Calculated properties

Task: estimate the r²SCAN result for orthorhombic intermetallic Fe3Co5(010) surface (No. 65).
Answer: γ_surf 2.54 J/m^2